DFT results

At the LC-ωPBE-D3(BJ)/SMD//B3LYP-D4 level, Si(GeH₃)(OH)F–GeH₃ + H2O (aqueous Si–Ge cleavage, SiGe cluster model) (3 further explicit waters, in pure water, associative path) (remark: this method missed its lab check) shows a Gibbs energy of the product complex relative to the separated reactants (25 °C) of -82.4 kJ/mol.
At the LC-ωPBE-D3(BJ)/SMD//B3LYP-D4 level, the aqueous cleavage of the Zr-O bond of Zr(OH)3-OZr(OH)3 (a cluster model of ZrO2) by HF2⁻ with NH4⁺ (3 further explicit waters, etchant at 1 mol/L, its parts already together, a path on which the metal first binds the new group) (remark: this method missed its lab check; includes the metal's uptake of water; the metal may hold too few waters; forms with a further bridge, which can be much lower, were left out) shows a Gibbs energy of the product complex relative to the separated reactants (25 °C) of -130.6 kJ/mol.
At the LC-ωPBE-D3(BJ)/SMD//B3LYP-D4 level, aqueous-phase scission of the silicon–oxygen bond in SiF₃-OSiH₃ (a molecular model for SiO₂) by HF (6 further explicit waters, etchant at 1 mol/L, associative path) (remark: this method missed its lab check) shows a Gibbs energy of the product complex relative to the separated reactants (25 °C) of 1.5 kJ/mol.